loss of CH3 from adsorbed Ta(CH3)3Cl2, giving Ta(CH3)2Cl2* and CH3*, on Si-terminated TaSi2(10-12) already carrying 6.5 CH3 per nm², 1.53 nm² cell by RPBE//rev-vdW-DF2 (remark: the surface itself rearranges; the layer rearranges into a higher form than its reference, and a lower one may exist; it binds differently on the clean surface) -> change in apparent activation energy relative to the clean surface, both measured from the gas phase 2.84 eV
pristine Al(111), ordered monolayer of the phosphonic acid C4H11O3P (R-PO(OH)2 → RPO3H* + ½ H2, R = butyl) by r2SCAN+rVV10 on rev-vdW-DF2 geometries (remark: this kind of calculation missed its lab check) -> coverage Γ of lowest E per molecule (tested at 3.63, 4.15 and 4.84) 4.15 molecules/nm²
luzonite Ga3AlAs4, P on the As site, an ordered alloy, with the pure elements as reservoirs by r2SCAN with HSE06 band edges (remark: not checked against measurements) -> defect formation energy with EF halfway between the VBM and CBM -0.12 eV, lowest-formation-energy charge state at midgap 0.00 e
periclase (MgO), H-Ti pair (H_i–Ti_Mg), charge 0, C3v symmetry, local vibrational mode: the highest of 2, mainly a stretch of Ti-H by RPBE at r2SCAN's lattice -> ω_harm 2028 1/cm
NbC (Fm-3m, #225), Be on the Nb site by r2SCAN (remark: not checked against measurements) -> solution energy of Be relative to bulk Be and bulk Nb 3.16 eV
H adatom on the mixed Al/Ru-terminated RuAl(110) surface, 1.3 H atoms/nm², most stable site by r2SCAN+rVV10 on rescaled rev-vdW-DF2 geometries (remark: the same calculation in rev-vdW-DF2 missed its lab check on pure metals; the slab may have a lower magnetic state) -> H binding energy on the surface relative to half a gas-phase H2 molecule (negative if exothermic) -0.80 eV
B4C (Cm, #8), As on the C site, on the 2a site with 6 B neighbours at a mean 1.74 Å by DD-RSH-CAM (remark: a charge may not be stable; this method missed its lab check) -> (-/3-) thermodynamic transition level above the valence band edge 3.99 eV, (-/3-) thermodynamic transition level below the conduction band edge 0.03 eV
interstitial H near the interface of SiO2 on Si(001) (model 3), 1.3 Å into the amorphous SiO2 from interface 1, bonded to 1 Si at charge +1, bonded to 1 Si at charge -1 by HSE06 (remark: one site in one model; one charge is only metastable; its rebonding leaves an atom further out short of a bond; this method missed its lab check; includes rebonding) -> configuration-coordinate difference ΔQ between the +1 and -1 charge states 12.0 amu^½ Å